Computed values

crystal; symmetry; functional; volume [Å³ per atom]
Ti₃Te; Pm-3n, no. 223; r2SCAN meta-GGA; 17